Computed values

| compound | symmetry | system | functional | distance from Sn to Se (the 4 nearest Se) [Å] | stretching force constant between Sn and Se (the 4 nearest Se) [eV/Å²] |
|---|---|---|---|---|---|
| zinc-blende ZnSe | F-43m | Sn on Zn's site, charge +2 | r2SCAN meta-GGA | 2.56 | 6.9 |